Task: estimate the r2SCAN+rVV10 result for Yb(H2SO4)2(HSO4)2 (P-1).
Answer: mean atomic volume 12 Å³ per atom

Task: estimate the r2SCAN meta-GGA result for Rb2Mo2O7 (Ama2).
Answer: electron mass parallel to the a-axis 12 mₑ and electron effective mass along the b axis 27 mₑ

Q: What does r2SCAN meta-GGA give for YIrCuGe2 (I-4m2)?
A: The ρλ product along the least favorable axis is 16.5 ×10⁻¹⁶ Ω m².

Q: What does r2SCAN meta-GGA give for LaAg7Zn5 (Imm2)?
A: The hyperbolic bandwidth is 0.00 eV and the average interband contribution to Im(ε) in the 800–2500 nm range is 57.

Task: estimate the r2SCAN meta-GGA result for YIrP (I41md) (remark: metallic, and in good metals electrons carry most of the heat).
Answer: K/G 3.10, longitudinal sound velocity 4.92 km s⁻¹, transverse wave speed c_T 2.34 km s⁻¹, mean sound velocity v_m 2.63 km s⁻¹, Θ_D 295 K and κ_L,min 0.76 W/mK

Q: What does r2SCAN+rVV10 give for C15H18N2O (P-1)?
A: The mean atomic volume is 9 Å³ per atom.

Q: What does r2SCAN+rVV10 give for BaHgBr6 (P2/m)?
A: The electron effective mass for density of states calculations is 1.7 mₑ, the N_c at 300 K is 5.4e+19 cm^-3, the splitting between the lowest and second-lowest conduction bands is 0.86 eV, the hole effective mass is 0.60 mₑ, the m*_DOS,h is 2.5 mₑ and the valence band effective density of states N_v at 300 K is 9.9e+19 cm^-3.

Q: What does r2SCAN meta-GGA give for TiFe2Co5 (I4/mmm)?
A: The theoretical bandgap energy is 0.0 eV.

Q: What does r2SCAN+U give for In2PuO6 (P42/mnm)?
A: The mean Bader basin volume V_Bader of In is 11.7 Å³, the mean Bader basin volume V_Bader of Pu is 13.9 Å³ and the mean Bader basin volume V_Bader of O is 13.9 Å³.

Task: estimate the r2SCAN meta-GGA result for Ag15InGa4 (P4/mmm).
Answer: ρλ product along the least favorable axis 10.9 ×10⁻¹⁶ Ω m²

Q: What does r2SCAN meta-GGA give for La2MgCoAl (P4/mmm)?
A: The local magnetic moment on Mg is 0.09 μ_B and the local magnetic moment on Co is 0.25 μ_B.

Task: estimate the r2SCAN+rVV10 result for NbV3Se2S6 (Pmm2).
Answer: Nb 4d partial density of states at the Fermi level per eV per Nb atom 0.53, V 3d partial density of states at the Fermi level per eV per V atom 0.16, Se 4p partial density of states at the Fermi level per eV per Se atom 0.012 and S 3p partial density of states at the Fermi level per eV per S atom 0.046

Q: What does r2SCAN meta-GGA give for Cu2O (I41/amd)?
A: The first-order pressure coefficient of the electronic gap is -30.1 meV/GPa, the theoretical hydrostatic deformation potential of the gap (dE_g/dlnV) is 1.80 eV, the theoretical slope of the minimum direct gap vs. ln(V/V_0) is 2.33 eV and the bulk modulus (K) is 59.8 GPa.
Measurements on Cu2O (Cu2O type, Pn-3m) find a bulk modulus of 111.96 GPa (adiabatic, Hill average from single-crystal elastic constants, ultrasonic pulse).

Task: estimate the r2SCAN+rVV10 result for SrLa3Te4 (Cmmm) (remark: metallic, and in good metals electrons carry most of the heat).
Answer: K/G 1.99, longitudinal sound velocity 3.84 km s⁻¹, transverse wave speed c_T 2.10 km s⁻¹, mean sound velocity v_m 2.35 km s⁻¹, Θ_D 215 K and κ_L,min 0.42 W/mK

Task: estimate the r2SCAN meta-GGA result for Hf2ZrNi2Rh2As4 (Pm).
Answer: N(E_F) 0.64 per eV per atom

Task: estimate the r2SCAN meta-GGA result for Sc4GaGeN (Cmcm).
Answer: interband imaginary permittivity ε″ at 0.5 eV 13, interband imaginary permittivity ε″ at 0.75 eV 27, interband imaginary permittivity ε″ at 1 eV 29, interband imaginary permittivity ε″ at 1.25 eV 25, interband imaginary permittivity ε″ at 1.5 eV 28 and interband imaginary permittivity ε″ at 2 eV 14

Q: What does r2SCAN meta-GGA give for Ba8AgZn2 (C2/m)?
A: The N(E_F) is 1.04 per eV per atom.

Task: estimate the HSE06 hybrid DFT result for RbK2GdF6 (C2/m).
Answer: theoretical min. direct gap 7.85 eV

Q: What does r2SCAN+rVV10 give for KZnAsCl6 (P312)?
A: The electron effective mass in the ab plane is 1.6 mₑ and the effective mass of electrons along the crystallographic c axis is 1.4 mₑ.

Q: What does r2SCAN+rVV10 give for Rb2Er2PaTe6 (C2/m)?
A: The average electron effective mass is 2.60 mₑ.

Task: estimate the r2SCAN meta-GGA result for Ba5ZnIn4 (P4/mmm).
Answer: interband imaginary permittivity ε″ at 3 eV 3.5 and interband imaginary permittivity ε″ at 5 eV 3.5

Task: estimate the r2SCAN meta-GGA result for Ca3Mg2Ag (Cmmm).
Answer: reflectivity at 450 nm 56 %, reflectivity at 550 nm 54 %, reflectivity at 633 nm 64 % and reflectivity at 650 nm 65 %

Q: What does r2SCAN meta-GGA give for MoCr8 (I4/mmm)?
A: The ρλ product along the least favorable axis is 37.7 ×10⁻¹⁶ Ω m².

Q: What does r2SCAN + SOC give for Ca2AlTaO6 (P21/c)?
A: The SOC-induced valence-band spin splitting is 0.00 meV, the valence-band spin-splitting strength α_v is 0.00 eV Å, the conduction-band spin splitting Δ_c is 0.00 meV and the conduction-band spin-splitting coefficient α is 0.00 eV Å.